amorphous HfO2 surface with an OH density of 6.7 nm⁻², SiH3Cl adsorbed, cell footprint 1.19 nm², gas pressure set to 10 Pa | transition-state theory on optB88-vdW//r2SCAN+rVV10 (remark: not checked against measurements; one patch of a glass that a learned potential made) | log10(θ) at adsorption-desorption equilibrium for the intact molecule, 250 °C, reactions ignored: -8.1
bare (0001) face of ruthenium, tricarbonyl(trimethylenemethane)ruthenium adsorbed on a full inhibitor layer of diethyl sulfide (bound by Et2S → C2H5S* + C2H5*; 2.5 per nm²), cell footprint 1.57 nm², gas pressure set to 10 Pa | transition-state theory on optB88-vdW//r2SCAN+rVV10 (remark: not checked against measurements; with estimated vibrations) | log10(θ) at adsorption-desorption equilibrium for the intact molecule, 250 °C, reactions ignored: -6.4
clean TiN(100), MoCl5 adsorbed on a full inhibitor layer of acetone (bound by acetone → C3H5O* + ½ H2; 3.4 per nm²), less one molecule per cell,, cell footprint 1.78 nm², gas pressure set to 10 Pa | transition-state theory on r2SCAN+rVV10 (remark: not checked against measurements; with estimated vibrations) | log10(θ) at adsorption-desorption equilibrium for the intact molecule, 400 °C, reactions ignored: 0.0
bare (110) face of tungsten, NH3 adsorbed on a full inhibitor layer of butanethiol (bound by BuSH → C4H9S* + ½ H2; 6.1 per nm²), cell footprint 1.48 nm², gas pressure set to 10 Pa | transition-state theory on rev-vdW-DF2//r2SCAN+rVV10 (remark: r2SCAN+rVV10 missed its lab check on layers' densities and losses; includes a rearrangement of the surface) | log10(θ) at adsorption-desorption equilibrium for the intact molecule, 250 °C, reactions ignored: -12.4
SiOCH model surface of methylated a-SiO2 (2.8 Si-CH3/nm², 1.4 OH/nm²), triisobutylaluminium adsorbed on a full inhibitor layer of (dimethylamino)trimethylsilane (bound by SiMe3(NMe2) + H* → SiC3H9* + C2H7N; 0.7 per nm²), cell footprint 1.45 nm², gas pressure set to 10 Pa | transition-state theory on r2SCAN+rVV10 (remark: not checked against measurements; one patch of a glass that a learned potential made; the slab may have a lower form; with estimated vibrations) | log10(θ) at adsorption-desorption equilibrium for the intact molecule, 250 °C, reactions ignored: -8.3
bare (111) face of copper, (tert-butylimido)tris(dimethylamido)tantalum adsorbed on a full inhibitor layer of aniline (bound by aniline → C6H6N* + ½ H2; 5.4 per nm²), less one molecule per cell,, cell footprint 1.48 nm², gas pressure set to 10 Pa | transition-state theory on rev-vdW-DF2//r2SCAN+rVV10 (remark: not checked against measurements; with estimated vibrations) | log10(θ) at adsorption-desorption equilibrium for the intact molecule, 250 °C, reactions ignored: -10.9